DFT results

Within HSE06 + transition-state theory with a kT/h prefactor, a regular O atom near the interface of amorphous HfO2 on amorphous InGaZnO4 (6.4 Å into the amorphous InGaZnO4 from interface 1, total charge +1, reaction: O-H → H on another O, sought towards the channel's middle) (remark: one path at one site in one model; not checked against measurements) is found to have a log10 k_−1 (k_−1 in s⁻¹, reverse step, ZPE-corrected) at 125 °C of 9.8 and a log10 k_−1 (k_−1 in s⁻¹, reverse step, ZPE-corrected) at 400 °C of 11.3.

an interfacial Ge dangling bond (Si₂Ge back-bonds) at SiO2 on unstrained Si0.25Ge0.75(001) (0.9 Å into the Si0.25Ge0.75 from interface 1, total charge 0, reaction: Ge-H → bare Ge + H in a nearby bond) was studied in r²SCAN + transition-state theory with a kT/h prefactor (remark: one path at one site in one model; the products have a lower arrangement; the same calculation in HSE06 missed its lab check), where its log10 k_−1 (k_−1 in s⁻¹, reverse step, ZPE-corrected) at 125 °C equals 9.1 and its log10 k_−1 (k_−1 in s⁻¹, reverse step, ZPE-corrected) at 400 °C equals 10.9.

oxygen vacancy near the a-SiO2/a-InGaZnO4 interface (model 2) (2.3 Å into the amorphous InGaZnO4 from interface 1, total charge +1, reaction: H in the O vacancy → the vacancy + H on a nearby anion) was studied in HSE06 + transition-state theory with a kT/h prefactor (remark: one path at one site in one model; may include a change elsewhere in the stack; the products have a lower arrangement; the end differs between HSE06 and r2SCAN; not checked against measurements), where its log10 k_−1 (k_−1 in s⁻¹, reverse step, ZPE-corrected) at 125 °C equals -10.2 and its log10 k_−1 (k_−1 in s⁻¹, reverse step, ZPE-corrected) at 400 °C equals -0.5.

V_N near the Si3N4/Si(001) interface (0.3 Å into the amorphous Si3N4 from interface 1, total charge +1, reaction: among the atoms of the N vacancy + H2, a step that breaks H-H and forms Si-H, Si-N and Si-H) was studied in HISS + transition-state theory with a kT/h prefactor (remark: one path at one site in one model; a more direct path may be much lower; not checked against measurements), where its log10 k_−1 (k_−1 in s⁻¹, reverse step, ZPE-corrected) at 125 °C equals -18.7 and its log10 k_−1 (k_−1 in s⁻¹, reverse step, ZPE-corrected) at 400 °C equals -5.5.

Within r²SCAN + transition-state theory with a kT/h prefactor, Si dangling-bond defect of the N_2O≡Si type near the interface of Si2N2O on Si(001) (3.5 Å into the amorphous Si2N2O from interface 1, total charge 0, reaction: Si-H + HF → Si-F + H2) (remark: one path at one site in one model; the products have a lower arrangement; not checked against measurements) is found to have a log10 k_−1 (k_−1 in s⁻¹, reverse step, ZPE-corrected) at 125 °C of -10.0 and a log10 k_−1 (k_−1 in s⁻¹, reverse step, ZPE-corrected) at 400 °C of -0.4.

a C dangling bond (backed by three Si) near the interface of SiO2 on the polar faces of 4H-SiC (model 4) (0.8 Å into the 4H-SiC from interface 2, the C face, (000-1), of 4H-SiC against SiO2, total charge 0, reaction: C• + H2 → C-H + H) was studied in HISS + transition-state theory with a kT/h prefactor (remark: one path at one site in one model; the products have a lower arrangement; the same calculation in HSE06 missed its lab check), where its log10 k_−1 (k_−1 in s⁻¹, reverse step, ZPE-corrected) at 125 °C equals 7.1 and its log10 k_−1 (k_−1 in s⁻¹, reverse step, ZPE-corrected) at 400 °C equals 9.7.

Within RPBE + transition-state theory with a kT/h prefactor, an N dangling bond (backed by two Si) near the interface of Si3N4 on the polar faces of Al0.25Ga0.75N (3.3 Å into the amorphous Si3N4 from interface 1, the metal face, (0001), of Al0.25Ga0.75N against Si3N4, total charge 0, reaction: N• + H2 → N-H + H) (remark: one path at one site in one model; not checked against measurements) is found to have a log10 k_−1 (k_−1 in s⁻¹, reverse step, ZPE-corrected) at 125 °C of 7.8 and a log10 k_−1 (k_−1 in s⁻¹, reverse step, ZPE-corrected) at 400 °C of 10.1.

Si dangling bond with two Si and one O back bonds near the Si(001)/HfSiO4 interface (0.6 Å into the Si from interface 2, the lower (001) face of Si against HfSiO4, total charge 0, reaction: Si-H → bare Si + H in a nearby bond) was studied in HISS + transition-state theory with a kT/h prefactor (remark: one path at one site in one model; the products have a lower arrangement; the same calculation in HSE06 missed its lab check), where its log10 k_−1 (k_−1 in s⁻¹, reverse step, ZPE-corrected) at 125 °C equals 5.8 and its log10 k_−1 (k_−1 in s⁻¹, reverse step, ZPE-corrected) at 400 °C equals 9.0.

Within r²SCAN + transition-state theory with a kT/h prefactor, a Si dangling bond (backed by three Si, a model of the Pb1 centre) near the interface of model 2 of the SiO2/Si(001) interface (1.1 Å into the Si from interface 2, total charge 0, reaction: Si-H → H in one of that atom's back bonds) (remark: one path at one site in one model; the bonds that change differ from those named; an end point may not be fully relaxed; more than one step, with one saddle converged; the path dips below its end; the same calculation in HSE06 missed its lab check) is found to have a log10 k_−1 (k_−1 in s⁻¹, reverse step, ZPE-corrected) at 125 °C of 8.3 and a log10 k_−1 (k_−1 in s⁻¹, reverse step, ZPE-corrected) at 400 °C of 10.4.

an N dangling bond (backed by two Si) near the interface of nitrided SiO2 on Si0.75Ge0.25(110) strained to Si (0.3 Å into the amorphous SiO2 from interface 2, total charge +1, reaction: N-H + H in a bond of the channel → bare N + H2) was studied in HISS + transition-state theory with a kT/h prefactor (remark: one path at one site in one model; the atom ends bonded to another, not bare; a route with other bond changes is lower; not checked against measurements), where its log10 k_−1 (k_−1 in s⁻¹, reverse step, ZPE-corrected) at 125 °C equals -12.8 and its log10 k_−1 (k_−1 in s⁻¹, reverse step, ZPE-corrected) at 400 °C equals -2.1.

Within HISS + transition-state theory with a kT/h prefactor, nitrogen vacancy near the SiO2/GaN(1-100) interface (0.5 Å into the GaN from interface 1, total charge +1, reaction: the N vacancy + H2 → 2 H on its cations) (remark: one path at one site in one model; may include a change elsewhere in the stack; not checked against measurements) is found to have a log10 k_−1 (k_−1 in s⁻¹, reverse step, ZPE-corrected) at 125 °C of -9.3 and a log10 k_−1 (k_−1 in s⁻¹, reverse step, ZPE-corrected) at 400 °C of 0.0.

Within HISS + transition-state theory with a kT/h prefactor, a near-interface Si dangling bond backed by three O, SiO2 on Si0.5Ge0.5(001) strained to Si (3.6 Å into the amorphous SiO2 from interface 2, total charge 0, reaction: Si• + H2O → Si-OH + H) (remark: one path at one site in one model; an end point may not be fully relaxed; more than one step, with one saddle converged; the path dips below its end; not checked against measurements) is found to have a log10 k_−1 (k_−1 in s⁻¹, reverse step, ZPE-corrected) at 125 °C of 0.2 and a log10 k_−1 (k_−1 in s⁻¹, reverse step, ZPE-corrected) at 400 °C of 5.6.

a Ge dangling bond (backed by three O) near the interface of GeO2 on Ge(001) (3.7 Å into the amorphous GeO2 from interface 2, total charge 0, reaction: Ge-H + H2O → Ge-OH + H2) was studied in r²SCAN+rVV10 + transition-state theory with a kT/h prefactor (remark: one path at one site in one model; the products have a lower arrangement; not checked against measurements), where its log10 k_−1 (k_−1 in s⁻¹, reverse step, ZPE-corrected) at 125 °C equals -7.4 and its log10 k_−1 (k_−1 in s⁻¹, reverse step, ZPE-corrected) at 400 °C equals 1.1.

Within HSE06 + transition-state theory with a kT/h prefactor, nitrogen vacancy near the Al2O3/GaN(0001) interface (0.9 Å into the GaN from interface 2, the N face, (000-1), of GaN against Al2O3, total charge +2, reaction: H in the N vacancy → the vacancy + H on a nearby anion) (remark: one path at one site in one model; the products have a lower arrangement; not checked against measurements) is found to have a log10 k_−1 (k_−1 in s⁻¹, reverse step, ZPE-corrected) at 125 °C of 9.8 and a log10 k_−1 (k_−1 in s⁻¹, reverse step, ZPE-corrected) at 400 °C of 11.3.

a Si dangling bond (backed by two O and one Ge) near the interface of SiO2 on Ge(001) (1.1 Å into the amorphous SiO2 from interface 2, total charge +1, reaction: Si-H + H on an anion → bare Si + H2) was studied in HISS + transition-state theory with a kT/h prefactor (remark: one path at one site in one model; the bonds that change differ from those named; the same calculation in HSE06 missed its lab check), where its log10 k_−1 (k_−1 in s⁻¹, reverse step, ZPE-corrected) at 125 °C equals -4.0 and its log10 k_−1 (k_−1 in s⁻¹, reverse step, ZPE-corrected) at 400 °C equals 3.2.

an O vacancy near the interface of HfO2/SiO2 on Si0.75Ge0.25(001) strained to Si (0.3 Å into the Si0.75Ge0.25 from interface 1, the upper (001) face of Si0.75Ge0.25 against SiO2, total charge +1, reaction: Si-H-Si → Si-Si + H on a nearby anion) was studied in r²SCAN + transition-state theory with a kT/h prefactor (remark: one path at one site in one model; the products have a lower arrangement; not checked against measurements), where its log10 k_−1 (k_−1 in s⁻¹, reverse step, ZPE-corrected) at 125 °C equals -1.8 and its log10 k_−1 (k_−1 in s⁻¹, reverse step, ZPE-corrected) at 400 °C equals 4.4.

a near-interface N-Si2 dangling bond in the Si4O5N2/Si(001) system (4.6 Å into the amorphous Si4O5N2 from interface 2, total charge 0, reaction: N-H + H′2 → N-H′ + HH′) was studied in r²SCAN + transition-state theory with a kT/h prefactor (remark: one path at one site in one model; not checked against measurements), where its log10 k_−1 (k_−1 in s⁻¹, reverse step, ZPE-corrected) at 125 °C equals -25.0 and its log10 k_−1 (k_−1 in s⁻¹, reverse step, ZPE-corrected) at 400 °C equals -9.3.

Within r²SCAN + transition-state theory with a kT/h prefactor, an O vacancy near the interface of amorphous HfO2 on amorphous SiO2 (1.2 Å into the amorphous HfO2 from interface 1, total charge 0, reaction: the O vacancy + H2 → 2 H on its cations) (remark: one path at one site in one model; the H2 is bound to the site; not checked against measurements) is found to have a log10 k_−1 (k_−1 in s⁻¹, reverse step, ZPE-corrected) at 125 °C of -10.4 and a log10 k_−1 (k_−1 in s⁻¹, reverse step, ZPE-corrected) at 400 °C of -0.7.

Within HISS + transition-state theory with a kT/h prefactor, O vacancy near the amorphous HfO2/amorphous In2O3 interface (0.3 Å into the amorphous In2O3 from interface 2, total charge +1, reaction: H in the O vacancy → the vacancy + H on a nearby anion) (remark: one path at one site in one model; the products have a lower arrangement; not checked against measurements) is found to have a log10 k_−1 (k_−1 in s⁻¹, reverse step, ZPE-corrected) at 125 °C of 3.6 and a log10 k_−1 (k_−1 in s⁻¹, reverse step, ZPE-corrected) at 400 °C of 7.6.

a Ga dangling bond (two As and one O neighbours) near the interface of Al2O3 on Ga-terminated GaAs(001) (0.5 Å into the GaAs from interface 2, the lower cation-terminated (001) face of GaAs against Al2O3, total charge +1, reaction: Ga-H + H in a bond of the channel → bare Ga + H2) was studied in HSE06 + transition-state theory with a kT/h prefactor (remark: one path at one site in one model; the bonds that change differ from those named; not checked against measurements), where its log10 k_−1 (k_−1 in s⁻¹, reverse step, ZPE-corrected) at 125 °C equals -0.8 and its log10 k_−1 (k_−1 in s⁻¹, reverse step, ZPE-corrected) at 400 °C equals 5.0.

O vacancy near the amorphous Al2O3/amorphous InGaZnO4 interface (0.6 Å into the amorphous Al2O3 from interface 1, total charge 0, reaction: the O vacancy + H2 → 2 H on its cations) was studied in r²SCAN+rVV10 + transition-state theory with a kT/h prefactor (remark: one path at one site in one model; may include a change elsewhere in the stack; its electrons have left the vacancy; not checked against measurements), where its log10 k_−1 (k_−1 in s⁻¹, reverse step, ZPE-corrected) at 125 °C equals 2.2 and its log10 k_−1 (k_−1 in s⁻¹, reverse step, ZPE-corrected) at 400 °C equals 6.8.

Within HSE06 + transition-state theory with a kT/h prefactor, a threefold-coordinated C atom with one dangling bond and three Si neighbours, near the interface between Al2O3 and 4H-SiC(0001) (1.0 Å into the 4H-SiC from interface 2, the C face, (000-1), of 4H-SiC against Al2O3, total charge +1, reaction: C-H → bare C + H in a nearby bond) (remark: one path at one site in one model; the products have a lower arrangement; this method missed its lab check) is found to have a log10 k_−1 (k_−1 in s⁻¹, reverse step, ZPE-corrected) at 125 °C of -9.5 and a log10 k_−1 (k_−1 in s⁻¹, reverse step, ZPE-corrected) at 400 °C of -0.1.

Within HISS + transition-state theory with a kT/h prefactor, an O vacancy near the interface of amorphous HfO2 on amorphous InGaZn4O7 (5.5 Å into the amorphous HfO2 from interface 2, total charge +2, reaction: H in the O vacancy + H on a nearby anion → the vacancy + H2) (remark: one path at one site in one model; the H2 is bound to the site; more than one step, with one saddle converged; not checked against measurements) is found to have a log10 k_−1 (k_−1 in s⁻¹, reverse step, ZPE-corrected) at 125 °C of 8.5 and a log10 k_−1 (k_−1 in s⁻¹, reverse step, ZPE-corrected) at 400 °C of 10.5.

Within HISS + transition-state theory with a kT/h prefactor, a C dangling bond (backed by three C) near the interface of SiO2 on diamond(111) (0.8 Å into the diamond from interface 2, total charge 0, reaction: C• + H2 → C-H + H) (remark: one path at one site in one model; not checked against measurements) is found to have a log10 k_−1 (k_−1 in s⁻¹, reverse step, ZPE-corrected) at 125 °C of 8.5 and a log10 k_−1 (k_−1 in s⁻¹, reverse step, ZPE-corrected) at 400 °C of 10.6.